AlH(CH$_3$) adsorbed on Al-terminated Al$_3$Ta(110) with 17.2 × 10¹⁴ atoms/cm² of predeposited Al, surface cell area 1.4 nm² by rev-vdW-DF2 -> minimum Al(ads)-Al(surf) bond distance 2.74 Å, minimum adsorbate–surface H–Al distance 1.81 Å, d(Al–C) in the adsorbate 1.97 Å, d(C–H) in the adsorbate 1.10 Å, d(Al–H) in the adsorbate 1.74 Å
AlH3(N(CH3)3) adsorbed on Al-terminated RuAl(100) precovered with 5.6 Cl per nm², surface cell area 1.07 nm² by rev-vdW-DF2 (remark: the search may have missed a lower arrangement of the layer) -> minimum Al(ads)-Al(surf) bond distance 2.75 Å, minimum adsorbate–surface Al–Ru distance 3.16 Å, minimum adsorbate–surface H–Al distance 1.70 Å, d(Al–N) in the adsorbate 2.08 Å, d(C–N) in the adsorbate 1.49 Å, maximum Al-H bond length within the adsorbate 1.75 Å
AlI$_3$ adsorbed at 6.6 I nm⁻² precoverage on the Al-terminated γ-TiAl(110) surface, surface cell area 1.37 nm² by rev-vdW-DF2 (remark: the surface itself rearranges; the layer rearranges into a higher form than its reference, and a lower one may exist; an adsorbed state may be short-lived; may include a further rebuilding of the surface) -> minimum Al(ads)-Al(surf) bond distance 2.67 Å, minimum adsorbate–surface Al–Ti distance 2.78 Å, minimum adsorbate–surface I–Al distance 2.71 Å, maximum Al-I bond length within the adsorbate 2.71 Å